{"formula": "indium(III) sulfide", "sg": "R-3m", "case": "biaxially strained by +1.5% in the (0001) plane", "xc": "PBE+D3(BJ)", "lowest zone-centre optic mode frequency (negative when imaginary) [cm^-1]": -91.22}
{"formula": "La2ScInO6", "sg": "P2_1/c", "xc": "GGA-PBE", "calculated band gap [eV]": 3.51}
{"formula": "ZrMoSiGe", "sg": "P4/mmm", "xc": "PW91", "DOS near E_F (about ±0.2 eV) [states/eV per atom]": 0.687}
{"formula": "CaCr4S8", "sg": "R-3m", "case": "ferromagnetic (10-10) planes stacked antiferromagnetically", "xc": "GGA-PBE", "magnetic moment per atom [Bohr magnetons per atom]": 0.00}